Computed values

interstitial Fe inside the layer in free-standing monolayer 1T-PtSe2 by rev-vdW-DF2 (remark: not checked against measurements) -> binding energy of the free neutral atom to the sheet (positive if bound) 3.01 eV
(101) face of α-cristobalite (SiO2) bearing 4.9 single silanols (≡Si–OH) per square nanometre, reaction O-AlEt(OH)* + H2O → O-Al(OH)2* + C2H6 (co-reactant's ligand exchange; following O-H* + AlEt3 → O-AlEt2* + C2H6 and then O-AlEt2* + H2O → O-AlEt(OH)* + C2H6; the grafted Al is bonded to one O and one OH of the surface), 1.63 nm² supercell by r2SCAN+rVV10 -> TS imaginary frequency (lower bound) 1114 cm⁻¹
amorphous In-Ga-Zn oxide (In:Ga:Zn = 4:1:1), Ga atom (bonded to 5 O; to 4 O without the defect; 2.29 Å from the defect) at interstitial H (charge +1; as a hydroxyl; nearest metals Ga at 2.3 Å, Ga at 2.6 Å, In at 2.7 Å, Zn at 3.2 Å and In at 3.2 Å) by r2SCAN (remark: such values missed their lab check; a learned potential made the glass) -> ⁷¹Ga QCC (C_Q) 17.5 MHz, asymmetry parameter η of the electric field gradient tensor 0.47
F⁻ cleavage of the Si-O bond in Si(CH2OH)(OH)2-OSiH3, a cluster model of a low-k film or silane monolayer, in aqueous solution, explicit solvation by 3 further H2O, 1 mol dm⁻³ etchant, by an associative mechanism by PBE0-D3(BJ)/SMD//B3LYP-D4 (remark: this method missed its lab check) -> Gibbs free energy of the reactant complex relative to the separated reactants at 25 °C 9.0 kJ mol⁻¹, G(TS1) − G(separated reactants) for Si–F formation at 25 °C 35.7 kJ mol⁻¹, Gibbs energy of the addition intermediate at 25 °C measured from the isolated reactants 23.3 kJ mol⁻¹, Gibbs free energy change ΔG on going from the separated reactants to the second TS (Si–O scission) at 25 °C 52.0 kJ mol⁻¹, ΔG_PC relative to isolated reactants (T = 25 °C) 22.0 kJ mol⁻¹
reaction Rh(C2H4)2(acac)(g) + 1/2 CH3OH(g) → Rh(s) + Hacac(g) + 2 C2H4(g) + 1/2 HCHO(g), Hacac: acetylacetone (enol), acac: acetylacetonate by CCSD(T) with measured sublimation enthalpies -> reaction enthalpy ΔH at T = 298 K 0.23 eV
gaseous AsMe2, name: dimethylarsenic by G0W0@ωB97X-D3(BJ)//ωB97X-D3(BJ) (remark: not checked against measurements) -> IE of occupied level 1, numbered from the top with degenerate levels merged 8.1 eV, IE of occupied level 2, numbered from the top with degenerate levels merged 9.5 eV, IE of occupied level 3, numbered from the top with degenerate levels merged 9.9 eV, IE of occupied level 4, numbered from the top with degenerate levels merged 11.4 eV, IE of occupied level 5, numbered from the top with degenerate levels merged 14.1 eV, IE of occupied level 6, numbered from the top with degenerate levels merged 14.8 eV
β-Si3N4(0001) surface bearing 6.0 OH and 6.0 NH per square nanometer, ordered monolayer of the silanetriol C11H27NO3Si (O-H* + R-Si(OH)3 → O-Si(OH)2R* + H2O, R = 11-aminoundecyl), Γ = 4 molecules nm⁻², 2/cell by r2SCAN+rVV10 on rev-vdW-DF2 geometries (remark: not checked against measurements; the silanes aren't cross-linked; the uncoated surface has a lower, rebuilt form) -> energy of reaction per attached molecule starting from the unfunctionalised substrate and the gas (negative if downhill) -1.40 eV
alpha-Al2O3 (R-3c), Y on Al's site next to interstitial O, charge +2, spin 1, about C1 symmetry, nucleus: Al with 6 O at 1.80 to 2.04 Å, 3.19 Å from the atom with the most spin by PBEsol on HSE06 geometries (remark: the isotropic part lacks core polarization) -> isotropic hyperfine parameter a for ²⁷Al 8.34 MHz, ²⁷Al anisotropic hyperfine constant b (A∥ = a + 2b) 2.26 MHz
baddeleyite-type hafnium oxide, defect pair of a Sn substitutional on Hf and a Ta substitutional on Hf, spin state with total moment 0 μB for defect charge +1 and 1 μB for defect charge 0, metastable form of the defect at charge 0 by HISS (remark: one charge is never the lowest (negative U); from an extrapolated curve; such barriers missed their lab check, and real ones can be far lower) -> classical electron-capture energy barrier from the crossing of the configuration-coordinate curves, initial charge +1 0.06 eV
gas-phase dissociation ScCl2(NEt2)⁺ → ScCl(NEt2) + Cl⁺ by ωB97M-V//ωB97X-D3(BJ) (remark: not checked against measurements) -> energy of dissociation at 0 K 10.47 eV
amorphous InGaZnO4 with 6.9 OH per nm², band of the Ga-O stretch of O bonded to two Ga and In (mixed with the In-O stretch of O bonded to two Ga and In; one mode per cell) at the reacting site after the step O-GaMe2* + H2O → O-GaMe(OH)* + CH4 (earlier: GaMe3 binds at O-H and loses Me as CH4), 1.2 nm² cell by rev-vdW-DF2 (remark: one small patch, and a learned potential made the glass; the product may have lower forms) -> average length of the bonds undergoing the stretching vibration 1.892 Å
4H-silicon carbide, Ca substitutional on Si, 4H polytype, charge 0, spin 1, on the quasi-cubic site of Si, about Cs symmetry, nucleus: Si with 4 C at 1.85 to 1.88 Å, 1.85 Å from the atom with the most spin, mean of 2 alike by HSE06 (remark: the isotropic part lacks core polarization) -> ²⁹Si Fermi contact term 13.9 MHz, silicon-29 dipolar hyperfine coupling constant (A∥ − A_iso)/2 -0.17 MHz
Ag solute at the fcc Ir Σ3 (112)[1-10] STGB, solute concentration per unit boundary area: 1.38 nm⁻² by PBEsol (remark: the same calculation in r2SCAN missed its lab check) -> minimum segregation energy over all sites, relative to the most stable bulk Ir site (negative if bound) -0.44 eV
interstitial W impurity in a-Si:H with hydrogen concentration of 10 at.%, mean over the most stable site of each cell by DD-PBE0 on r2SCAN geometries (remark: not checked against measurements; a learned potential made the glass; charge or spin leaves the guest in some cells; an electronic state is unsure) -> (2+/+) CTL above the VBM 0.16 eV
AlGaSb2 (#115), Y substitutional on Al, alloy with an ordered atomic arrangement by HSE06 -> shortest Y–Sb separation, defect charge 0 2.91 Å, displacement of Y from the lattice site in charge state 0 0.05 Å
tantalum carbide (TaC) (#225), Mg interstitial defect by r2SCAN -> net Bader charge of magnesium 1.55 e, Mg site moment, m(Mg) 0 μB, V_rel 18.9 Å³, d_min(Mg-C) 1.99 Å, d_min(Mg-Ta) 2.34 Å
diamond cubic silicon, defect pair of a substitutional Ag atom and a H interstitial defect, lowest-energy configuration for each charge state by r2SCAN (remark: the spin is unsure) -> (+/0) CTL above the VBM 0.07 eV, pressure coefficient of the energy separation from the VBM up to the (+1/0) level 28 meV/GPa, pressure coefficient of E_C − ε(+1/0) -45 meV/GPa
a layer of atomic F on the Pd(111) surface, 10.1 F atoms/nm² by BEEF-vdW on rescaled rev-vdW-DF2 geometries (remark: the same calculation in rev-vdW-DF2 missed its lab check on pure metals; metastable, as a structure with a displaced host atom lies lower) -> E_ads per F atom vs. gas-phase HF − ½ H2, negative when exothermic 0.84 eV
monoclinic gallium oxide, defect pair of an Al substitutional on Ga and a Mg substitutional on Ga, lowest-energy configuration for each charge state by DD-r2SCAN (remark: not checked against measurements) -> relaxation volume in charge state 0 0.8 Å³
bare Ru(0001), band of the antisymmetric Mo-F stretch of F bonded to Mo and Ru (the higher in wavenumber of 2 such; one mode per cell) at the reacting site after the step MoF6 → MoF5* + F*, 1.0 nm² cell by PBEsol (remark: such values missed their lab check in r2SCAN+rVV10; the product may have lower forms) -> harm. freq. 456 cm⁻¹
first transition state in the aqueous cleavage of the Ge-O bond of Ge(GeH3)2(OH)-OGeH3 (a cluster model of germanium's native oxide) by H3PO4, 3 further explicit waters, etchant at 1 mol/L, associative path; at this point: Ge-O forms and H transfer by ωB97M-V/SMD//B3LYP-D4 -> Ge-O Wiberg bond order (bond to the leaving group) 0.71, IAO net charge q(Ge) of the central atom 0.85 e, intrinsic atomic orbital (IAO) charge of the departing oxygen -0.87 e, Wiberg bond index of the forming Ge–O bond 0.16
amorphous InZnO_x (In/Zn = 1/2), O atom (bonded to 2 In and 1 Zn; to 2 In and 2 Zn without the defect; 2.84 Å from the defect) at an O vacancy holding one H (charge -1; as H on metal; the missing O was bonded to 3 Zn; nearest metals Zn at 1.7 Å, Zn at 1.7 Å, Zn at 2.8 Å, Zn at 3.1 Å and In at 3.1 Å) by r2SCAN (remark: such values missed their lab check; a learned potential made the glass; it may ionize in a larger cell; metals trap two of the electrons, and in HSE06 such forms are almost never as stable as charge +1; includes a lasting rearrangement of the glass) -> nuclear quadrupole coupling constant C_Q of ¹⁷O 3.61 MHz, asymmetry parameter η of the electric field gradient tensor 0.25
the reaction SiH4* + F* → SiH3* + HF* on Si-terminated TaSi2(10-12) precovered with 15.7 F per nm², 1.53 nm² cell by r2SCAN+rVV10//rev-vdW-DF2 (remark: not checked against measurements; the surface itself rearranges; the layer rearranges into a lower form than its reference; an adsorbed state may be short-lived; it may split as it lands; the layer rearranges into a higher form than its reference, and a lower one may exist; the layer has a lower arrangement that the search missed; the search may have missed a lower arrangement of the layer; may include a further rebuilding of the surface) -> ΔE of reaction with adsorbates at infinite separation 1.85 eV
polar orthorhombic (Pca21) HfO2 with Al on 6.25% of the cation sites and Ta on 6.25% of the cation sites, (001) film at -2% biaxial strain, one quasi-random Hf28Al2Ta2O64 cell, uniform polarization reversal with oxygen crossing the cation planes, through Pbcm by r2SCAN+rVV10 (remark: not checked against measurements) -> ferroelectric switching energy barrier 142.1 meV per formula unit, total energy change on polarization reversal with the dopant configuration frozen 0.5 meV per formula unit, half of the polarisation reversal 2P_s along the c-axis 71.3 μC/cm2